PdCrSe3 [No. 11] / r2SCAN+rVV10 / net magnetization: 0.0 μB per atom